DFT results

Task: estimate the PBEsol+SOC result for fluorite-type lanthanum dihydride (started as I4/mmm).
Answer: electronic DOS in a window of about ±0.2 eV centered on the Fermi energy 0.318 states/eV per atom and average band velocity magnitude at E_F 5.073 10⁵ m/s

Task: estimate the GGA-PBEsol result for Mn2CoNi in P2/m, No. 10.
Answer: average Mn-site bond length (12 nearest neighbors) 2.432 Å

Q: What does MACE-MPA-0 (machine-learned potential) give for MgO2 in Fm-3m?
A: The formation energy is -1.28 eV atom⁻¹.
Experimentally, MgO2 (Pa-3) has a formation enthalpy of -148.9 kcal/mol, or -2.152 eV/atom (298 K).

Task: estimate the r2SCAN meta-GGA result for SnSiSe4 in I-4, No. 82.
Answer: ρ 4.339 g cm⁻³, average nearest-neighbor distance 2.325 Å, a-axis length 6.033 Å, lattice constant c 9.730 Å and average Si-site bond length (4 nearest neighbors) 2.277 Å

Q: What does HSEsol give for chalcopyrite cadmium silicon diarsenide?
A: The calculated energy gap is 1.41 eV.
When it is measured, the band gap is 1.6 eV (chalcopyrite, 298 K).

Q: What does GGA-PBE give for RbLaCuO3 in Imm2, No. 44 (remark: doubtful: it includes the strain energy of another functional's geometry)?
A: The formation energy is -1.75 eV atom⁻¹.

Task: estimate the PBE0 result for ScAlN2 in P3m1, No. 156.
Answer: calculated energy gap 5.42 eV

Task: estimate the HSE06@PBE result for RbZnCO3F in P-6m2.
Answer: calculated direct gap E_g,dir 2.760 eV

Q: What does PET-OMAD-S (machine-learned potential) give for Hg2Mg2S3Se in P3m1?
A: The bulk modulus is 54 GPa.

Task: estimate the DFT-LDA result for HfGeO4 (hafnium germanate) in Cmmm, No. 65 (on the lattice of HfSiO4).
Answer: calculated direct gap E_g,dir 1.860 eV

Q: What does GGA-PBEsol give for HfNbNO3 in P21 (-1.5% biaxial strain in the (001) plane, other dimensions held)?
A: The CBM effective mass is 1.16 m_0.

Task: estimate the PET-OMAD-S (machine-learned potential) result for a sheet of SnSe (on the lattice of GeSe) (remark: without LO-TO splitting).
Answer: ω_max(Γ) 171 1/cm